DFT results

compound, space group, system, method, calculated electronic band gap [eV]
Ca3ZrPd4 intermetallic, No. 123, "(110) surface, 7.2 Å film", HSE, 0.00
Nb2Ni intermetallic, No. 140, "(100) surface, 12.3 Å film", HISS, 0.00
ScBiTe3 (scandium bismuth telluride), No. 160, -, HSE06+D3, 1.28
CdHgS2 (cadmium mercury sulfide), No. 33, "(100) surface, 3.6 Å film", sX-LDA, 2.09